Computed values

Task: estimate the DFT (PBEsol) result for vacancy-ordered double perovskite rubidium hexachlorostannate(IV) (-1.5% uniaxial strain along [110]).
Answer: ΔE vs. the undeformed cell 0.402 meV/atom and uniaxial stress (tension positive) -0.311 GPa

Task: estimate the EAM (force field) result for Pt3NiAl4 (R3) (+3% uniaxial strain along [11-20], other dimensions held).
Answer: ΔE vs. the undeformed cell 5.235 meV/atom and uniaxial stress (tension positive) 3.468 GPa

Task: estimate the DFT (PBE) result for Cd2SO (P4/mmm) (+0.5% biaxial strain in the (110) plane).
Answer: ΔE vs. the undeformed cell 0.443 meV/atom and average in-plane stress (tensile positive) 0.786 GPa

Task: estimate the MACE-MPA-0 (machine-learned potential) result for a two-dimensional crystal of WReS4 (+1% uniaxial strain along a shortest lattice vector).
Answer: ΔE vs. the undeformed cell 0.873 meV/atom and uniaxial stress (tension positive) 0.928 N/m

Q: What does WC give for a two-dimensional crystal of plumbous chloride (+4.5% biaxial strain in its plane)?
A: The ΔE vs. the undeformed cell is 14.09 meV/atom and the average in-plane stress σ2D (+ tensile, − compressive) is 0.891 N/m.

Q: What does PBE+D3 give for ordered In0.25Ga0.75As (P-43m, No. 215) (+1.2% biaxial strain in the (001) plane) (remark: doubtful: it includes the strain energy of another functional's geometry)?
A: The ΔE vs. the undeformed cell is -1.068 meV/atom.

Task: estimate the DFT (LDA) result for NaMgP (P63mc, No. 186) (+2.25% biaxial strain in the (0001) plane).
Answer: ΔE vs. the undeformed cell 8.855 meV/atom and average in-plane stress (tensile positive) 2.724 GPa

Task: estimate the SevenNet-l3i5 (machine-learned potential) result for Ga5AlN6 (Cm) (-3.6% biaxial strain in the (001) plane).
Answer: ΔE vs. the undeformed cell 31.87 meV/atom and average in-plane stress (tensile positive) -12.86 GPa

Task: estimate the MACE-MPA-0 (machine-learned potential) result for VMoN2 (P-6m2) (+1% biaxial strain in the (0001) plane).
Answer: ΔE vs. the undeformed cell 3.259 meV/atom and average in-plane stress (tensile positive) 5.367 GPa

Q: What does LAK give for Sc2GaY2N5 (I4/mmm, No. 139) (+1% uniaxial strain along [100], other dimensions held)?
A: The ΔE vs. the undeformed cell is 1.325 meV/atom and the uniaxial stress (tension positive) is 3.281 GPa.

Task: estimate the PET-OMAD-S+D3(BJ) (machine-learned potential) result for W2Mo2S7Se (Pm, No. 6) (-3% uniaxial strain along [010]).
Answer: ΔE vs. the undeformed cell 11.48 meV/atom and uniaxial stress (tension positive) -7.444 GPa

Task: estimate the SevenNet-0+D3(BJ) (machine-learned potential) result for Si2GeO6 (C222, No. 21) (+3% biaxial strain in the (001) plane).
Answer: ΔE vs. the undeformed cell 9.108 meV/atom and average in-plane stress (tensile positive) 3.294 GPa

Q: What does DFT (LDA) give for lead zirconate titanate 50/50 (Pmm2, No. 25) (+2.25% biaxial strain in the (010) plane)?
A: The ΔE vs. the undeformed cell is 8.442 meV/atom and the average in-plane stress (tensile positive) is 4.245 GPa.

Task: estimate the r2SCAN+D3(BJ) result for Cd3Br4Cl2 (P-1, No. 2) (-2.4% biaxial strain in the (100) plane).
Answer: ΔE vs. the undeformed cell 7.406 meV/atom and average in-plane stress (tensile positive) -1.677 GPa

Task: estimate the GFN1-xTB (tight binding) result for osbornite (titanium(III) nitride) (+2.4% biaxial strain in the (111) plane, other dimensions held).
Answer: ΔE vs. the undeformed cell 18.44 meV/atom and average in-plane stress (tensile positive) 11.54 GPa

Q: What does PBE+D3(BJ) give for tin ditelluride (Fd-3m, No. 227) (+3% biaxial strain in the (001) plane, other dimensions held) (remark: doubtful)?
A: The ΔE vs. the undeformed cell is 9.305 meV/atom.